DFT results

Ti2NbCN2 (Immm) / PBE / average DOS within approximately ±0.2 eV of the Fermi level 0.379 states/eV per atom
cubic TiC / PBEsol / average DOS within approximately ±0.2 eV of the Fermi level 0.150 states/eV per atom / average Fermi velocity 5.667 10⁵ m/s